1. monoclinic HfVO4 (C2/m): PBEsol formation energy -2.99 eV per atom